DFT results

monolayer MoS2, with one top S in 16 missing, etch step Cl2(g) → Cl (held as an anion, near the surface but with no covalent bond to it) + Cl (on 3 Mo) (Cl2 breaking its Cl-Cl bond), simulation cell of 1.40 nm²
functional: r²SCAN+rVV10
remark: charges from the smooth valence density
total Bader charge Q of the gas-derived atoms in the adsorbed-product structure: -1.02 e

single-silanol-terminated (101) surface of α-cristobalite SiO2 with a hydroxyl density of 4.9 nm⁻², etch step (*O)2HfF2 + H2O(g) → (*O)HfF2(OH) + *OH (H2O breaking the Hf-O back bond; once the site has reacted with 1 HF; Hf in place of the reacting Si atom; the site also has a dative bond to *OH), simulation cell of 1.63 nm²
functional: r²SCAN+rVV10
remark: charges from the smooth valence density
total Bader charge Q of the gas-derived atoms in the adsorbed-product structure: 0.09 e

bare rutile SnO2(110), etch step HBr(g) → Br (on 1 Sn) + H (on 1 O) (HBr splitting its H-Br bond, starting over Sn and O), 1.29 nm² cell
functional: r²SCAN+rVV10
remark: sensitive to the slab's thickness; charges from the smooth valence density
total Bader charge Q of the gas-derived atoms in the adsorbed-product structure: 0.13 e

fluorinated monoclinic ZrO2(-111), with 18.0 F per nm², etch step *ZrF5 + HF(g) → *ZrF5-F + H (on 1 O) (HF splitting its H-F bond), simulation cell of 1.33 nm²
functional: r²SCAN+rVV10
remark: the surface is metastable, as it has a lower form; charges from the smooth valence density
transition-state Bader charge summed over all atoms of the incoming gas: 0.04 e

unpassivated AlN(10-10) surface, etch step ClF3(g) → ClF (on 1 N) + 2 F (each on 1 Al) (ClF3 breaking its Cl-F bond), simulation cell of 0.93 nm²
functional: r²SCAN+rVV10
remark: charges from the smooth valence density
total Bader charge Q of the gas-derived atoms in the adsorbed-product structure: -1.69 e

amorphous InGaZnO4 (bare surface), etch step *InF + HF(g) → *InF-F + H (on 1 O) (HF splitting its H-F bond; once the site has reacted with 1 HF), at a site with one In that starts bonded to O at 1.98, O at 2.07, O at 2.15, O at 2.56 and F at 2.09 Å, 1.16 nm² cell
functional: r²SCAN+rVV10
remark: one patch of a glass that a learned potential made; charges from the smooth valence density
total Bader charge Q of the gas-derived atoms in the adsorbed-product structure: -0.05 e

fluorinated β-Ga2O3(010), with 2.9 terminal F and 8.7 bridging F per nm², etch step *GaF2 + HF(g) → *GaF2-F + H (on 1 F) (HF splitting its H-F bond), at a site with one Ga that starts bonded to F at 1.75, F at 1.99, O at 1.87, O at 1.87 and O at 2.05 Å, 1.37 nm² cell
functional: r²SCAN+rVV10
remark: the path only exchanges a proton, and ends with the molecule whole; the surface is metastable, as it has a lower form; charges from the smooth valence density
total Bader charge Q of the gas-derived atoms in the adsorbed-product structure: 0.07 e

α-Al2O3 (0001) surface without adsorbates, etch step Br2(g) → Br (on 1 Al) + Br (on 1 O) (Br2 breaking its Br-Br bond), simulation cell of 1.37 nm²
functional: r²SCAN+rVV10
remark: charges from the smooth valence density
total Bader charge Q of the gas-derived atoms in the adsorbed-product structure: -0.44 e